Formula, Symmetry, System, Method, Result
LaAgOSe, I41md, in the GdAgOSe lattice, GGA-PBEsol, ⟨dNN⟩ 2.314 angstrom; mean radius of the first coordination shell around the lanthanum site 2.142 angstrom
ordered PdGe0.5Si0.5, P21/m, in the Ni2GeSi lattice, GGA-PBEsol, ⟨dNN⟩ 2.345 angstrom; average Pd-site bond length (10 nearest neighbors) 2.513 angstrom
CdPbSSe, R3m, in the MgPbSSe lattice, GGA-PBE, ⟨dNN⟩ 2.814 angstrom; average Cd-site bond length (6 nearest neighbors) 2.783 angstrom
LuVS4, I41/amd, "-3% uniaxial strain along [110], other dimensions held", r²SCAN, ⟨dNN⟩ 2.218 angstrom; shortest Lu nearest-neighbour distance 2.709 angstrom; d_max from Lu to its first coordination shell 2.826 angstrom
HfZrTi2N2, P21, "biaxially strained by -3.6% in the (010) plane, cell otherwise fixed", GGA-PBE, ⟨dNN⟩ 2.093 angstrom; shortest Hf nearest-neighbour distance 2.181 angstrom; d_max from Hf to its first coordination shell 2.187 angstrom
GeSi3C, R3m, "biaxially strained by +3.6% in the (0001) plane, cell otherwise fixed", GGA-PBE, ⟨dNN⟩ 2.172 angstrom; shortest Si nearest-neighbour distance 1.920 angstrom; d_max from Si to its first coordination shell 2.461 angstrom
β-Ge3N4, P63/m, "uniaxially strained by +1.6% along [0001], zero transverse strain", GGA-PBE, ⟨dNN⟩ 1.862 angstrom; shortest N nearest-neighbour distance 1.856 angstrom; d_max from N to its first coordination shell 1.872 angstrom
HfZrRe2Si2, Amm2, "uniaxially strained by -2.25% along [100], zero transverse strain", GGA-PBE, ⟨dNN⟩ 2.575 angstrom; shortest Zr nearest-neighbour distance 2.701 angstrom; d_max from Zr to its first coordination shell 2.981 angstrom
VSi5C6, P-4m2, "+2.25% uniaxial strain along [001], other dimensions held", GGA-PBEsol, ⟨dNN⟩ 1.908 angstrom; shortest C nearest-neighbour distance 1.900 angstrom; d_max from C to its first coordination shell 1.955 angstrom
SnGeSeTe, Pmn21, "biaxially strained by +3% in the (010) plane, cell otherwise fixed", rev-vdW-DF2, ⟨dNN⟩ 2.766 angstrom; shortest Sn nearest-neighbour distance 2.761 angstrom; d_max from Sn to its first coordination shell 2.868 angstrom
ZnPb2O3, -, atomically thin sheet, GGA-PBE, ⟨dNN⟩ 2.181 angstrom; out-of-plane distance between the outermost atoms 2.392 angstrom; unit-cell parameter a 5.685 angstrom; b lattice parameter 17.20 angstrom; average Pb-site bond length (4 nearest neighbors) 2.356 angstrom
h-BN, P63/mmc, "-2.25% biaxial strain in the (0001) plane, other dimensions held", rev-vdW-DF2, ⟨dNN⟩ 1.417 angstrom; shortest B nearest-neighbour distance 1.417 angstrom; d_max from B to its first coordination shell 1.417 angstrom
MnCrO4, -, atomically thin sheet, GGA-PBEsol, ⟨dNN⟩ 1.898 angstrom; out-of-plane distance between the outermost atoms 1.900 angstrom; unit-cell parameter a 2.856 angstrom; b lattice parameter 4.953 angstrom; average Mn-site bond length (6 nearest neighbors) 1.898 angstrom
CeYIr6B4, P6/mmm, in the CeYCo6B4 lattice, GGA-PBEsol, ⟨dNN⟩ 2.199 angstrom; average Ir-site bond length (4 nearest neighbors) 2.069 angstrom
Hf4PdCd, C2/m, "uniaxially strained by -3% along [010], zero transverse strain", GGA-PBE, ⟨dNN⟩ 2.951 angstrom; shortest Cd nearest-neighbour distance 3.002 angstrom; d_max from Cd to its first coordination shell 3.250 angstrom
InS, P63/mmc, in the InSe lattice, PBE+D3(BJ), ⟨dNN⟩ 2.573 angstrom; average S-site bond length (3 nearest neighbors) 2.573 angstrom
WCu5, P6322, shear strain of +5.4% between the [1-100] and [11-20] directions, GGA-PBEsol, ⟨dNN⟩ 2.497 angstrom; shortest Cu nearest-neighbour distance 2.483 angstrom; d_max from Cu to its first coordination shell 2.667 angstrom
ScMo2Cr, P2/m, "biaxially strained by +2% in the (100) plane, cell otherwise fixed", GGA-PBEsol, ⟨dNN⟩ 2.686 angstrom; shortest Cr nearest-neighbour distance 2.664 angstrom; d_max from Cr to its first coordination shell 2.771 angstrom
In3GaSe3S, P3m1, "biaxially strained by +1.5% in the (0001) plane, cell otherwise fixed", PBE+D3(BJ), ⟨dNN⟩ 2.602 angstrom; shortest S nearest-neighbour distance 2.560 angstrom; d_max from S to its first coordination shell 2.560 angstrom
Sc3Ga3WO12, R3, in the In3Ga3WO12 lattice, GGA-PBEsol, ⟨dNN⟩ 1.946 angstrom; average Sc-site bond length (7 nearest neighbors) 2.210 angstrom
ordered SnS1.5Se0.5, Ima2, "biaxially strained by +2% in the (001) plane, cell otherwise fixed", GGA-PBEsol, ⟨dNN⟩ 2.606 angstrom; shortest Sn nearest-neighbour distance 2.577 angstrom; d_max from Sn to its first coordination shell 2.714 angstrom
TaGeC2, P63mc, in the TaSiC2 lattice, GGA-PBE, ⟨dNN⟩ 1.987 angstrom; average Ge-site bond length (4 nearest neighbors) 1.968 angstrom
Ag4CuAl5, P-6m2, "uniaxially strained by -2.25% along [0001], zero transverse strain", GGA-PBEsol, ⟨dNN⟩ 2.668 angstrom; shortest Cu nearest-neighbour distance 2.519 angstrom; d_max from Cu to its first coordination shell 2.519 angstrom
AlScTa2O8, P2, "uniaxially strained by +3% along [001], zero transverse strain", GGA-PBEsol, ⟨dNN⟩ 1.947 angstrom; shortest Sc nearest-neighbour distance 2.063 angstrom; d_max from Sc to its first coordination shell 2.137 angstrom